Formula; Symmetry; System; Method; Remark; Result; experiment
LiCuO; #67; -; PBE; -; B0 65 GPa; -
HfWN2; #156; -; PET-OMat-S (machine-learned potential); -; ΔHf -0.62 eV atom⁻¹; -
Cs2FCl; #166; -; PBEsol; -; "GH 7.94 GPa; Young's modulus (Voigt–Reuss–Hill average) 20.90 GPa; elastic constant C11 26.79 GPa; elastic constant C12 13.37 GPa; elastic constant C13 15.38 GPa"; -
Nb2CN; #166; ε_biax = +1.2% in the (0001) plane; PBE; -; density of electronic states g(E) within roughly 0.2 eV on either side of the Fermi level 0.440 states/eV per atom; -
L12 Pd3Fe; Pm-3m; -; SCAN; -; net magnetization 1.11 μB per atom; saturation moment per atom = 1.09 μB (Cu3Au type, 0 K, ordered state)
GeSi4C5; #156; in the SnSi4C5 lattice; SCAN; -; computed direct gap Eg,dir 3.247 eV; -
rhodium silicide; #14; ε_biax = -1.5% in the (100) plane; PBEsol; doubtful; density of electronic states g(E) within roughly 0.2 eV on either side of the Fermi level 0.074 states/eV per atom; -
Ti3PtSi4; #6; -; PET-OMat-S (machine-learned potential); -; atomic volume 15.0 Å³ per atom; -